Simulation summary

Q: What does r2SCAN meta-GGA give for the Ga<sub>Al</sub>-N<sub>i</sub> complex in w-AlN (charge +1, Cs symmetry, local vibrational mode: the only one, mainly a stretch of N-N)?
A: The share of the mode's kinetic energy (on the defect's N) is 0.51, the share of the mode's kinetic energy (on an N 1.27 Å from the defect's N) is 0.49 and the angle of the motion from the c axis (for the defect's N) is 50 degrees.

Q: What does r²SCAN on HSE06 geometries give for the B<sub>Mg</sub>-Ti<sub>Mg</sub> complex in rock-salt MgO (charge -1, spin 1, about Cs symmetry, nucleus: O with 1 B at 1.35 Å, 4 Mg at 2.02 to 2.26 Å and 1 Ti at 2.28 Å, 2.28 Å from the atom with the most spin) (remark: in a test radical the isotropic part was over 25% off the all-electron value)?
A: The isotropic ¹⁷O hyperfine coupling a is -16.6 MHz and the axial ¹⁷O hyperfine coupling b (A∥ = a + 2b) is 3.33 MHz.

Q: What does r2SCAN meta-GGA give for the (21-31) twin boundary in hcp Ru with Pd solute (solute swapped for a Ru atom 2.2 Å from the plane of the boundary, one per 0.93 nm² of boundary area) (remark: this method missed its lab check)?
A: The segregation energy from a substitutional site in bulk Ru (negative if bound) is -0.30 eV.

Task: estimate the PBEsol on r²SCAN+rVV10 geometries result for an orthorhombic (Pca2_1) HfO<sub>2</sub>(001) ferroelectric capacitor with Ti-terminated TiN(111) electrodes at zero bias (8 cation planes thick, rock-salt TiN strained to fit the film, abrupt single-domain model, polarization counted from cubic fluorite, with 1/2 O added for each outermost cation at its top interface, polarized away from the top interface) (remark: not checked against measurements; includes any change in the interface's reconstruction).
Answer: energy change from the stoichiometric interface (relative to O2 at 0 K, uncorrected) -5.42 eV per O added

Task: estimate the HSE06 ΔSCF on r²SCAN+rVV10 geometries result for a C atom (bonded to 3 H and C; 1.4 Å above the adsorbate-free surface's top heavy atom) of intact adsorbed AlEt2Cl on α-cristobalite SiO2(101) with 4.9 single silanols per nm² (coverage 0.61 per nm²) (remark: its lab check passed, but had no case like this).
Answer: core-level C 1s binding energy (from the vacuum level of the adsorbate-free surface, calibrated to one measured line) 289.90 eV

Q: What does HSE06 on r²SCAN geometries give for an O atom (bonded to 2 Ga and 1 Zn; 3.76 Å from the defect) at interstitial H (charge -1; as H on metal; nearest metals Ga at 1.7 Å, Ga at 1.8 Å, Zn at 2.7 Å, Zn at 3.0 Å and Ga at 3.1 Å) in amorphous Ga-Zn oxide (Ga:Zn = 2:1) (remark: such values missed their lab check; a learned potential made the glass; usually not the lowest form at this charge)?
A: The quadrupole coupling C_Q of ¹⁷O is 5.37 MHz.

Q: What does r2SCAN meta-GGA give for interstitial helium (He<sub>i</sub>) diffusion in zinc-blende GaP (path: the lowest for long-range travel, charge 0) (remark: not checked against measurements)?
A: The migration barrier at a hydrostatic volume change of -1.5% is 0.797 eV, the migration barrier at a hydrostatic volume change of +1.5% is 0.756 eV, the migration barrier at -2% biaxial strain in the (001) plane in the most favourable orientation is 0.801 eV, the migration barrier at +2% biaxial strain in the (001) plane in the most favourable orientation is 0.740 eV, the migration barrier at -1% strain under uniaxial stress along [110] in the most favourable orientation is 0.763 eV and the migration barrier at +1% strain under uniaxial stress along [110] in the most favourable orientation is 0.749 eV.

Task: estimate the HISS result for a Ge vacancy near the interface of SiO2 on relaxed Si0.25Ge0.75(001) (6.1 Å into the Si0.25Ge0.75 from interface 2, at a site bonded to 3 Ge + 1 Si, Fermi level at the VBM of Si0.25Ge0.75, against Ge) (remark: one site in one model; a nearby site is lower; a lower state of another sort isn't counted; not checked against measurements).
Answer: formation energy (charge -2) 5.33 eV

Task: estimate the PBEsol ΔSCF on r²SCAN geometries result for the Ge<sub>Si</sub>-F<sub>i</sub> complex in 4H-SiC (4H polytype, charge -1, on the Si site with 4 C at 1.88 to 1.89 Å, atom: F with 3 Si at 1.87 Å and 6 C at 2.27 to 2.30 Å, part of the defect) (remark: such values missed their lab check, which had only other elements).
Answer: core-level F 1s binding-energy shift (relative to F on C's site at charge +1) -2.56 eV

Q: What does RPBE//rev-vdW-DF2 give for the reaction Mo(CH2CHCH2)Cp(CO)2* → Mo(cyclo[CCHCHCHCH])(CH2CHCH2)(CO)2* + H* on Mo(321) precovered with 10.8 O per nm² (slab area 1.67 × 10⁻¹⁴ cm² per cell) (remark: the barrier may be far too high, as the path may not begin at the reactant's lowest pose; the clean surface was searched harder than the layer; it binds differently on the clean surface)?
A: The energy of the transition state less that on the clean surface, both relative to the gas is 4.17 eV.

Q: What does r²SCAN molecular dynamics give for the recoil ejection of Si(OH) from the surface of Si<sub>0.5</sub>Ge<sub>0.5</sub>(100) with OH on each dimer's Si and H on its Ge, alternating sides along the row (1.22 nm² cell, 0 K, one simulation of a 7.605 eV kick along the outward normal to the whole Si(OH) unit, which is anchored by 3 Si-Ge bonds and whose Si sits 2.10 Å below the top atom)?
A: The kinetic energy of the Si(OH) along the normal (at 105.96 fs) is 1.00 eV and the kinetic energy of the Si(OH) along the normal (at 131.4 fs) is 0.78 eV.

Task: estimate the HISS result for the H<sub>i</sub>-N<sub>i</sub> complex in wurtzite GaN (μ<sub>tot</sub>(q = +2) = 0 μB, μ<sub>tot</sub>(q = +1) = 1 μB) (remark: the pair isn't bound at some charges; such values missed their lab check).
Answer: relaxation energy (charge +2, from the geometry of charge +1) 0.98 eV, Huang Rhys factor (charge +2, from the geometry of charge +1) 30, effective phonon energy (charge +2, along the +2/+1 configuration coordinate) 30 meV, relaxation energy (charge +1, from the geometry of charge +2) 1.31 eV, Huang Rhys factor (charge +1, from the geometry of charge +2) 30 and effective phonon energy (charge +1, along the +2/+1 configuration coordinate) 41 meV

Task: estimate the ωB97M-V/C-PCM//B3LYP-D4 result for Ge-O bond breaking in the cluster Ge(GeH<sub>3</sub>)(OH)<sub>2</sub>-OGeH<sub>3</sub>, modelling the native oxide of germanium, by HCl in aqueous solution (extra explicit H2O: 3, etchant: 1 mol/L, preassociated, mechanism: associative) (remark: this method missed its lab check; the change with temperature is unreliable).
Answer: log10 of the Eyring rate per bond in s⁻¹ (80 °C, 1 mol/L of preassociated etchant) 9.3

Q: What does r2SCAN meta-GGA give for the 10 O atoms (those within 4 Å of the defect) at an O vacancy (charge +2; the missing O was bonded to 2 Ga and 1 Zn; nearest metals Zn at 2.1 Å, Ga at 2.4 Å, Ga at 2.6 Å, Ga at 2.9 Å and Ga at 3.2 Å) in a-Ga-Zn-O (cation ratio Ga:Zn = 5:1) (remark: not checked against measurements; a learned potential made the glass; without the cell's charged background, about 0.2 eV higher per unit of positive charge)?
A: The mean initial-state O 1s binding-energy shift (relative to the same atoms without the defect) is 0.28 eV.

Q: What does LAK on r²SCAN geometries give for a Ga atom (neighbours O at 1.86, 1.88 and 1.89 Å; H at 1.56 Å; nearest metal Ga at 3.03 Å; 1.56 Å from the defect) at an O vacancy holding one H (charge -1; as H on metal; the missing O was bonded to 2 Ga and 1 Zn; nearest metals Ga at 1.7 Å, Ga at 2.0 Å, Zn at 2.2 Å, Ga at 3.6 Å and Ga at 3.6 Å) in amorphous Ga-Zn oxide (Ga:Zn = 1:1) (remark: such values missed their lab check; a learned potential made the glass; metals trap two of the electrons)?
A: The quadrupole coupling C_Q of ⁷¹Ga is -16.5 MHz and the field-gradient asymmetry η is 0.68.

Task: estimate the HSE06 on r²SCAN geometries result for an O atom (bonded to 2 In and 2 Ga; 3.54 Å from the defect) at interstitial H (charge -1; as a hydroxyl; nearest metals Ga at 2.4 Å, Ga at 2.6 Å, Ga at 2.6 Å, In at 2.7 Å and In at 3.4 Å) in a-In-Ga-O (cation ratio In:Ga = 1:1) (remark: such values missed their lab check; a learned potential made the glass; metals trap two of the electrons, and in HSE06 such forms are almost never as stable as charge +1).
Answer: quadrupole coupling C_Q of ¹⁷O 1.23 MHz